1. V$_2$Ni (Fmmm), biaxially strained by +1% in the (010) plane: r2SCAN meta-GGA strain normal to the (010) plane -1.189 %